Si-site In at the junction of amorphous Ni₀.₅₀(Si,Ge)0.50 with Si₀.₅Ge₀.₅ (sample no. 4, layer 3, site no. 2, local environment: 3 Ge, 1 Si); r2SCAN (VASP, relaxed, spin orbit: False); segregation energy relative to the bulk: -0.332 eV; electron injection barrier shift: 0.228 eV; change in volume relative to the undoped structure: 4.83 Å^3
substitutional Ga on Si site 10 (7 Ni and 2 Si neighbors) in the film of the amorphous Ni₀.₅₀Si₀.₅₀/Si contact (sample 3); r2SCAN (VASP, relaxed); segregation energy relative to the bulk: -0.737 eV; electron injection barrier shift: 0.0177 eV; change in volume relative to the undoped structure: 0.978 Å^3
P substituting for Ge in plane 4 (site 3, 1 Ge and 3 Si neighbors) at the a-Ti₀.₅₀(Si,Ge)0.50/Si₀.₅Ge₀.₅ interface, sample 6; HSE06 (VASP, unrelaxed); segregation energy relative to the bulk: -0.509 eV; electron injection barrier shift: -0.754 eV
substitutional Sb on Si site 4 (7 Ti and 3 Si neighbors) in the film of the amorphous Ti₀.₅₀Si₀.₅₀/Si contact (sample 3); r2SCAN (VASP, relaxed); segregation energy relative to the bulk: 0.621 eV; electron injection barrier shift: 0.00672 eV; change in volume relative to the undoped structure: 8.54 Å^3
selenium replacing silicon at site 4 (surrounded by 2 Ti and 3 Si) in atomic plane 2 of sample 23 of an amorphous Ti₀.₅₀Si₀.₅₀ contact on silicon; PET-MAD (a learned potential, unrelaxed); segregation energy relative to the bulk: -1.46 eV
interstitial P in the amorphous film of an a-Pt₀.₅₀Si₀.₅₀/Si contact (site 3, 5 Pt and 3 Si neighbors, sample 3); PET-MAD (a learned potential, unrelaxed); segregation energy relative to the bulk: 2.84 eV
S for Ge in plane 2 (site 3, with 1 Ti, 3 Ge and 1 Si as neighbours) at a contact of amorphous Ti0.50(Si,Ge)0.50 on Si0.5Ge0.5, wide sample 5; HSE06 + spin-orbit coupling; segregation energy relative to the bulk: -1.46 eV; electron injection barrier shift: -0.227 eV
sample 14 of the contact of amorphous Ti₀.₅₀Si₀.₅₀ on silicon with Si replaced by Al at plane 2, site 1 (4 Si neighbours); PET-MAD (a learned potential, unrelaxed); segregation energy relative to the bulk: -0.263 eV